Crystal  Space group  System  Theory  Formation energy per atom [eV per atom]
ZnCdMg<sub>2</sub>S<sub>4</sub>  Cm  atomic ordering with Cm symmetry  r2SCAN meta-GGA  -1.26